r2SCAN meta-GGA run on Au4Si (space group I-42m) finished: formation energy = -0.02 eV atom⁻¹
HSE06 hybrid DFT run on Ni4Al (001) surface (space group I4/m), 3.5 Å thick film finished: N(E) within ~0.2 eV of E_F = 0.684 states/eV per atom